transition-state theory on optB88-vdW//r²SCAN+rVV10 predicts that the reaction [C4H7O2]* + Hf(NMe2)4 → NMe2* + [C4H7O2]Hf(NMe2)3* (Hf(NMe2)4 = tetrakis(dimethylamido)hafnium) at a full inhibitor layer of butanoic acid (bound by nPrCOOH + OH* → C4H7O2* + H2O; 5.0 per nm²), less one molecule per cell, on amorphous HfO2 surface with an OH density of 6.7 nm⁻² (1.19 nm² periodic slab, gas held at 10 Pa) (remark: not checked against measurements; a higher saddle may lie on the way; from a constrained structure, not a true saddle; one patch of a glass that a learned potential made; with estimated vibrations) has a log k (base 10, k in s⁻¹) for the surface reaction from the adsorbed state at 250 °C of -21.8.